First-principles data

With DFT-r2SCAN, we obtain for one impact of a neutral 25 eV Br atom on reorganized amorphous Si3N4 network with fluorine and NH present (along the normal, straight-in line passing 1.77 Å from H (z = +0.7 Å) and 1.30 Å from N (z = 0), z from the top, slab at 0 K, when the projectile feels its largest force) (remark: not checked against measurements; one trajectory, not a mean; a learned potential made the glass) a potential energy (relative to the slab at rest and the projectile far away) of 9.65 eV.
With r2SCAN+rVV10, we obtain for the reaction O-H* + Si2Cl6 → O-Si(SiCl3)Cl2* + HCl (first ligand exchange; SiCl3 = trichlorosilyl) on hydroxylated anatase TiO2(001) (4.7 terminal OH nm⁻²) (cell cross-section 1.28 nm² parallel to the surface) (remark: other bonds change too; the saddle may be that of another motion) a zero-point correction to the activation barrier (from an intermediate) of 0.00 eV and a zero-point correction to the transition-state energy (relative to the separated reactants) of 0.01 eV.
With HISS, we obtain for Li on Ga's site next to Zn on Ga's site in wurtzite GaN [P63mc] (net spin 1 μB at charge -2 and 0 μB at charge -3) (remark: the pair isn't bound at some charges; such barriers missed their lab check, and real ones can be far lower) a classical capture barrier from the configuration-coordinate curves (electron capture at charge -2) of 0.16 eV, a Marcus capture barrier (electron capture at charge -2) of 0.19 eV and a Marcus capture barrier (hole capture at charge -3) of 0.83 eV.
Calculations on S on N's site with added H near the interface of Si3N4 on the polar faces of GaN (3.9 Å from the Si3N4/Ga-face GaN(0001) interface (interface 1), on the GaN side) with DFT-r2SCAN (remark: one site in one model; not checked against measurements) yield a binding energy (positive if bound) relative to a free H atom (charge +1 before and after) of -0.10 eV, a binding energy (positive if bound) relative to a free H atom (Fermi level at the VBM of GaN) of 2.42 eV, a binding energy (positive if bound) relative to a free H atom (Fermi level at mid-gap of GaN) of 1.24 eV and a binding energy (positive if bound) relative to a free H atom (Fermi level at the CBM of GaN) of 0.73 eV.
Calculations on Ni(CO)4 adsorbed on Ni-terminated δ-Ni2Si(100) (axes b < a < c) precovered with 4.8 I per nm² (1.05 nm² cell) with RPBE//rev-vdW-DF2 (remark: the same calculation in rev-vdW-DF2 missed its lab check on clean surfaces; the layer rearranges into a higher form than its reference, and a lower one may exist; it may split as it lands) yield an adsorption energy (negative if bound) of 0.33 eV.
With r2SCAN ΔSCF on r2SCAN+rVV10 geometries, we obtain for a C atom (in C6H17HfN3; bonded to 2 H, N and Hf) of the adsorbed product of the step O-Hf(NMe2)3* + O → O-Hf(NMe2)2(NMeCH2)* + OH (earlier: Hf(NMe2)4 binds at O-H and loses NMe2 as HNMe2) on HfO2(-111) (monoclinic, hydroxylated, 2.3 terminal OH nm⁻² + 2.3 bridging OH nm⁻²) (surface coverage 0.76 nm⁻²) (remark: not checked against measurements; the product may have lower forms; about the mean of a spin-split line) an initial-state part of the C 1s shift (relative to C bonded to 3 H and N in gaseous Hf(NMe2)4, a mean over 8 such atoms) of 0.70 eV.
With optB88-vdW//rev-vdW-DF2, we obtain for SiHCl2 on Si-terminated NbSi2(10-12) with 7.8 preadsorbed CH3O per nm² (1.53 nm² of surface per periodic cell) (remark: the same calculation in rev-vdW-DF2 missed its lab check on clean surfaces; the surface itself rearranges) a formation energy (against HCl(g), SiH4(g) and H2(g)) of -1.14 eV and a change in adsorption energy from the clean surface (positive if weaker) of 1.37 eV.
With LAK on r2SCAN geometries, we obtain for a Zn atom (bonded to 4 O; 3.29 Å from the defect) at an O vacancy with one H 2.3 Å away (charge -1; as H on metal; the missing O was bonded to 1 Ga and 3 Zn; the metals nearest to the vacant site are Zn at 1.3 Å, Ga at 1.5 Å, Zn at 2.0 Å, Zn at 2.4 Å and Zn at 3.5 Å) in amorphous Ga-Zn oxide (Ga:Zn = 1:5) (remark: such values missed their lab check; a learned potential made the glass; metals trap two of the electrons, and in HSE06 such forms are almost never as stable as charge +1) a quadrupole coupling C_Q of ⁶⁷Zn of 13.5 MHz.
With DFT-HSE06, we obtain for wurtzite GaN with Sr on 8.33% of the cation sites and Hf on 8.33% of the cation sites (stress-free, one quasi-random Ga40Sr4Hf4N48 cell) (remark: not checked against measurements) an electromechanical coupling kt² of 2.5 %.
Calculations on an O atom (neighbours Ga at 1.78 Å (which has 4 O), Ga at 1.86 Å (5 O); 2.41 Å from the defect) at an O vacancy (charge +2; the missing O was bonded to 3 Ga; nearest metals Ga at 1.9 Å, Ga at 2.2 Å, Ga at 2.8 Å, Ga at 3.0 Å and Ga at 3.3 Å) in non-crystalline In-Ga oxide of metal composition In:Ga = 1:5 with LAK ΔSCF on r2SCAN geometries (remark: not checked against measurements; a learned potential made the glass; includes a lasting rearrangement of the glass; without the cell's charged background, about 0.2 eV higher per unit of positive charge) yield a core-level O 1s binding-energy shift (relative to its element's mean in the defect-free film) of -1.08 eV.
With r2SCAN on HSE06 geometries, we obtain for Os on the In site in bixbyite indium(III) oxide [Ia-3] (charge +1, spin 1, on the In site with 6 O at a mean 2.18 Å, about Ci symmetry, nucleus: In with 6 O at 2.13 to 2.24 Å, 3.36 Å from the atom with the most spin, mean of 2 alike) a quadrupole coupling eQVzz/h of ¹¹⁵In of 132 MHz and a net spin on the atom (in its Voronoi cell) of 0.000 electrons.
Calculations on an O atom (bonded to 3 Ga; 3.37 Å from the defect) at interstitial H (charge +1; as a hydroxyl; nearest metals Ga at 2.3 Å, Zn at 2.5 Å, Ga at 2.7 Å, In at 2.7 Å and Ga at 3.0 Å) in In-Ga-Zn oxide (amorphous, 3:2:1 metal atomic ratio) with HSE06 on r2SCAN geometries (remark: such values missed their lab check; a learned potential made the glass) yield a quadrupole coupling C_Q of ¹⁷O of 5.91 MHz.
With DFT-r2SCAN, we obtain for copper at a Σ = 19 (331)[1-10] symmetrical tilt boundary in an fcc aluminum bicrystal (Al substitutional site, 3.9 Å off the boundary plane, 1 solute/0.87 nm²) (remark: this method missed its lab check) a segregation energy from a substitutional site in bulk Al (negative if bound) of 0.03 eV.
Calculations on interstitial F in PtAl2 [Fm-3m] (most stable site, F next to 2 Al, host Pt displaced off the lattice sites) with DFT-r2SCAN yield a Bader charge of F of -1.00 e and a Bader volume of F of 14.2 Å³.
With RPBE//r2SCAN+rVV10, we obtain for the reaction Al* + pyridine(g) → Al(py)* (py = pyridine) at a top Al atom (originally bonded to 6 F) on α-AlF3(01-12) at its sixfold-coordinated site (simulation cell with a 1.92 nm² cross-section parallel to the surface) (remark: not checked against measurements; a state may be metastable) a reaction energy of the ligand's uptake of -0.84 eV.
Calculations on an N atom (in C12H31MoN4; bonded to 2 C and Mo; accepting an H bond from O) of reacted Mo(NtBu)2(NMe2)2 (turned into C12H31MoN4 (with H from the slab, on O)) on amorphous Al2O3 surface at a coverage of 7.2 OH per nm² (surface coverage 0.45 nm⁻²) with r2SCAN on r2SCAN+rVV10 geometries (remark: one small patch, and a learned potential made the glass; the surface is metastable, as it has a lower form; other products may be lower) yield a Bader charge of N (ground state) of -1.20 e, a Bader charge of N (with the core hole, counting its charge) of -1.17 e and an adsorbate's gain of Bader electrons with the core hole (which overstates the charge transfer) of 0.11.
With r2SCAN+rVV10, we obtain for a pair of neighbouring O_Se substitutional defects in the same plane of a free-standing 2H-MoSe2 monolayer (remark: not checked against measurements) a formation energy when neutral (from O2 gas and solid Se) of -3.03 eV.
Calculations on Cr/Cu(110) (single adatom) with transition-state theory on r2SCAN+rVV10 (remark: this method missed its lab check on barriers; the prefactor is assumed, and may be tenfold off) yield a rate per path of exchange with a surface atom (25 °C) of 7.9e+06 s⁻¹, a rate per path of exchange with a surface atom (100 °C) of 9.7e+07 s⁻¹, a rate per path of exchange with a surface atom (250 °C) of 1.7e+09 s⁻¹ and a rate per path of exchange with a surface atom (400 °C) of 8.2e+09 s⁻¹.
With r2SCAN+rVV10, we obtain for one H2O molecule in a-Hf2Si2O5N2 (at the migration bottleneck of one glass model, centred 1.69 Å from the nearest atom before gas insertion, tightest contact 1.40 Å from guest H to host O) (remark: not checked against measurements; a learned potential made the glass; bonds of the glass change; for the intact gas, which may also react with the glass; the gas reacts beyond the saddle; a lower path may be missing) a barrier to permeation (highest point of the easiest path through the glass, relative to the free gas) of 2.75 eV, a barrier to diffusion (highest point of the easiest path through the glass, relative to the lowest site) of 4.59 eV and a zero-point correction to the barrier to permeation of 0.08 eV.
With r2SCAN+rVV10, we obtain for a wurtzite Al0.86B0.14N(0001) film sandwiched between Nb-terminated NbN(111) electrodes under short-circuit conditions (rock-salt NbN contacts strained to fit a film 8 cation layers thick, ordered alloy with the less common cation in zigzag chains, single polarization domain) (remark: not checked against measurements) a mean out-of-plane polar cation-anion offset in the bulk of 0.56 Å.
Calculations on dissociation of adsorbed N2H4 into 2 adsorbed NH2 on Mo(321) at a Br precoverage of 6.3 nm⁻² (1.11 nm² of surface per periodic cell) with optB88-vdW//rev-vdW-DF2 (remark: not checked against measurements) yield a reaction energy (each species adsorbed separately) of -2.74 eV.
With rev-vdW-DF2, we obtain for the reaction SiH3Cl* → SiH3* + Cl* on Si-terminated NiSi2(111) precovered with 15.6 Si per nm² (1.15 nm² cell) a Si-Cl distance in the transition state (breaking bond) of 2.33 Å, a magnitude of the transition state's imaginary frequency (rigid slab) of 236 cm-1, a net Bader charge on the adsorbate in the transition state of -0.25 e and a zero-point correction to the forward barrier of -0.04 eV.
With r2SCAN on HSE06 geometries, we obtain for the O self-interstitial complexed with Sn on the Ga site in monoclinic gallium(III) oxide (charge 0, spin 1/2, on the Ga site with 6 O at a mean 2.00 Å, about C1 symmetry, nucleus: Sn with 7 O at 2.04 to 2.20 Å, part of the defect, 2.2 Å from the atom with the most spin) (remark: this charge is never the stable one) a net spin on the atom (in its Voronoi cell) of -0.008 electrons.
Calculations on the reaction O-H* + O-Ta(NMe2)4* → (O)2Ta(NMe2)3* + HNMe2 (later ligand exchange; following O-H* + Ta(NMe2)5 → O-Ta(NMe2)4* + HNMe2; the grafted Ta is bonded to one O of the surface) on SiO2(101) (α-cristobalite, 4.9 single silanols/nm²) (calculated in a cell of 1.63 square nanometers) with HSE06-D3(BJ)//r2SCAN+rVV10 with a ωB97M-V cluster correction (remark: not checked against measurements) yield a reaction energy (to the separated products) of -0.40 eV, a reaction energy (to the adsorbed products, before desorption) of -0.92 eV and a desorption energy of the gaseous product of 0.52 eV.